DFT results

r2SCAN predicts that ScHf2Ir4Zn (space group R-3m) has a sizes of spin moments (with spin-orbit coupling, Ir) of 0.17 μB and a net spin moment (with spin-orbit coupling) of 0.60 μB per formula unit.

HSE06 gives SrCuAlS₃ (space group P2₁/m, #11) a theoretical least direct gap of 2.19 eV and a theoretical band gap with spin-orbit coupling of 2.19 eV.

r2SCAN gives Ba₄GeSb (space group C2/c, #15) a quadrupole coupling size (Sb) of 81.0 MHz and a highest NQR line (Sb) of 23.0 MHz.

r2SCAN gives Ag3AuTe2 (space group I4132) an electrons per atom (filled shells, Te 5p) of 4.7 and a band centre from the valence band top (filled shells, Te 5p) of -2.97 eV.

r2SCAN gives NaCuPdF6 (space group P42nm) a nearest neighbours (Cu–F) of 1.95 Å, a nearest neighbours (Pd–F) of 2.05 Å and a nearest neighbours (Na–F) of 2.20 Å.

r2SCAN predicts that YRhZn₁₁ (space group C2/m, #12) has a plasma frequency of 4.38 eV, a rms Fermi velocity of 5.81 ×10⁵ m/s, a resistivity times mean free path of 16.3 ×10⁻¹⁶ Ω m², a lowest plasma frequency of 4.02 eV, a highest plasma frequency of 4.82 eV and a resistivity times mean free path along best axis of 14.4 ×10⁻¹⁶ Ω m².

r2SCAN+SOC predicts that sainfeldite (Ca₅(HAsO₄)₂(AsO₄)₂·4H₂O) has a valence spin splitting of 0.00 meV, a valence spin splitting coefficient α of 0.00 eV Å, a conduction spin splitting of 0.00 meV and a conduction spin splitting coefficient α of 0.00 eV Å.

r2SCAN gives Ta₂Co₃Ru₃ (space group Pmmm, #47) a states at Fermi level with spin-orbit coupling of 0.83 per eV per atom and a cohesive energy with spin-orbit coupling of 6.06 eV/atom.